Computed values

When orthorhombic LiTl2AgTe2 in Ibam, #72 is calculated with r2SCAN+rVV10, the electrons per atom (filled shells, Tl 6s) is 1.9, the band centre from the valence band top (filled shells, Tl 6s) is -5.02 eV, the electrons per atom (filled shells, Tl 6p) is 1.1, the electrons per atom (filled shells, Ag 4d) is 9.9, the band centre from the valence band top (filled shells, Ag 4d) is -4.04 eV and the electrons per atom (filled shells, Te 5s) is 1.8.
When monoclinic Y6PdSe2S3 in C2/m, #12 is calculated with r2SCAN, the mean Bader charge (Y) is 1.73 e, the mean Bader charge (Pd) is -2.14 e, the mean Bader charge (Se) is -1.58 e and the mean Bader charge (S) is -1.70 e.
When tetragonal Zr2IrPt3Si4 in P-4m2, #115 is calculated with r2SCAN, the interband ε2 (0.5 eV) is 10, the interband ε2 (0.75 eV) is 18, the interband ε2 (1 eV) is 21, the interband ε2 (1.25 eV) is 22, the interband ε2 (1.5 eV) is 24 and the interband ε2 (2 eV) is 24.
When triclinic C8H10N4NiO6S2 in P-1, #2 is calculated with r2SCAN+rVV10, the hole mass (at 3° from c) is 1.2 m_e, the hole mass (at 17° from [110]) is 2.1 m_e and the hole mass (at 8° from [1−10]) is 8.3 m_e.